Crystal, Symmetry, System, Theory, Result
Y4PdS2, Cmcm, -, DFT-HSE06, D(E) averaged from about 0.4 eV below to about 0.4 eV above EF 0.477 states/eV per atom
Mg3Y3IrZn2, P31m, "neutral Zn vacancy, 27-atom cell", DFT-PBEsol, D(E) averaged from about 0.4 eV below to about 0.4 eV above EF 0.912 states/eV per atom
(0 0 1) tetragonal BaCaPb surface, "P4/nmm, No. 129", film 8.4 angstroms in thickness, N12-SX, EA 1.46 eV
rhombohedral ordered In0.2Ga0.8As0.2Sb0.8, "R3m, No. 160", -, DFT-r2SCAN, D(E) averaged from about 0.2 eV below to about 0.2 eV above EF 0.032 states/eV per atom